Calculated properties

compound, space group, system, theory, result
tetragonal AsB2Sb, P-4m2, [100]–[001] shear strain: +4.5%, DFT-r2SCAN, energy difference ΔE with respect to the unstrained lattice 12.61 meV per atom; tangential stress 5.650 GPa
tetragonal TaAg2Cu3 intermetallic, P4mm, -, DFT-PBEsol, second-order elastic constant C33 179.2 GPa; second-order elastic constant C44 86.33 GPa; νH 0.361; longitudinal wave velocity of the polycrystalline aggregate 4.375 km/s; polycrystalline shear wave velocity 2.040 km/s; ΘD (elastic) 282.6 K
BeHg6Te7, R3m, -, rev-vdW-DF2, calculated band gap 0.0 eV
monoclinic V3IrPt2 intermetallic, C2/m, -, PET-OMat-S (machine-learned potential), bulk modulus 241 GPa